ωB97X-D3(BJ) predicts that gaseous MnCp(CO)(SMe2)⁻ (quartet, in loosely held pieces, anion of: carbonyl(cyclopentadienyl)(dimethyl sulfide)manganese) (remark: a ground state's spin is unsure) has a minimum Mn-C distance of 1.778 angstrom and an internuclear separation R(Mn–S) of 4.812 angstrom.